Calculated properties

crystal; space group; method; result
Ag₅Sc₄Mg; P4/mmm, No. 123; PET-OMat-S (machine-learned potential); "elastic stiffness coefficient c44 39.26 GPa; Poisson's ratio from the Hill-averaged bulk and shear moduli 0.353; polycrystalline longitudinal sound velocity 4.106 km/s; transverse sound velocity vt of the polycrystalline aggregate 1.959 km/s; Debye temperature ΘD from the average sound velocity 241.5 K"
K₂HF; R3̄m, No. 166; SevenNet-0 (machine-learned potential); "elastic stiffness coefficient c44 15.40 GPa; Poisson's ratio from the Hill-averaged bulk and shear moduli 0.297; polycrystalline longitudinal sound velocity 4.895 km/s; transverse sound velocity vt of the polycrystalline aggregate 2.631 km/s; Debye temperature ΘD from the average sound velocity 316.1 K"
Cu₂Ag₃; P4mm, No. 99; PET-MAD-S 1.6 (machine-learned potential); "elastic stiffness coefficient c44 54.56 GPa; Poisson's ratio from the Hill-averaged bulk and shear moduli 0.354; polycrystalline longitudinal sound velocity 3.808 km/s; transverse sound velocity vt of the polycrystalline aggregate 1.812 km/s; Debye temperature ΘD from the average sound velocity 246.1 K"
WV₂; P3̄m1, No. 164; SevenNet-l3i5 (machine-learned potential); "elastic stiffness coefficient c44 30.84 GPa; Poisson's ratio from the Hill-averaged bulk and shear moduli 0.419; polycrystalline longitudinal sound velocity 4.777 km/s; transverse sound velocity vt of the polycrystalline aggregate 1.782 km/s; Debye temperature ΘD from the average sound velocity 248.2 K"
Pd₄Rh; R3̄m, No. 166; PET-OMat-S (machine-learned potential); "elastic stiffness coefficient c44 43.87 GPa; Poisson's ratio from the Hill-averaged bulk and shear moduli 0.359; polycrystalline longitudinal sound velocity 4.511 km/s; transverse sound velocity vt of the polycrystalline aggregate 2.116 km/s; Debye temperature ΘD from the average sound velocity 287.3 K"
Sc2Cu2Zn; P4/mbm; MACE-MPA-0 (machine-learned potential); "elastic stiffness coefficient c44 39.50 GPa; Poisson's ratio from the Hill-averaged bulk and shear moduli 0.330; polycrystalline longitudinal sound velocity 4.444 km/s; transverse sound velocity vt of the polycrystalline aggregate 2.238 km/s; Debye temperature ΘD from the average sound velocity 289.1 K"
Mg₂TeCl₂; R3̄m, No. 166; MACE-MPA-0+D3(BJ) (machine-learned potential); "elastic stiffness coefficient c44 5.27 GPa; Poisson's ratio from the Hill-averaged bulk and shear moduli 0.249"
La3P2S; P-3m1; MACE-MPA-0 (machine-learned potential); "elastic stiffness coefficient c44 54.06 GPa; Poisson's ratio from the Hill-averaged bulk and shear moduli 0.251; polycrystalline longitudinal sound velocity 5.033 km/s; transverse sound velocity vt of the polycrystalline aggregate 2.902 km/s; Debye temperature ΘD from the average sound velocity 319.7 K"